Calculated properties

At the Stillinger-Weber (force field) level, Hg2 S5 Zn3 (R3m) (-2% uniaxial strain along [1-100]) shows a V/N of 21.7 Å3/atom.